Computed values

Task: estimate the r2SCAN+SOC result for a neutral Y vacancy in Mg2Y2Cu [C2/c] (30-atom cell, from the pure elements) (remark: doubtful: it includes the strain energy of another functional's geometry).
Answer: formation energy 1.85 eV